Task: estimate the PBEsol at r²SCAN's lattice result for the complex formed by an O atom occupying a N lattice site and a C atom occupying a N lattice site in AlN (aluminum nitride) (q = 0, point group Cs).
Answer: average distance between the defect C atom and 4 neighboring Al atoms 1.895 Å and average distance between the defect O atom and 3 neighboring Al atoms 1.940 Å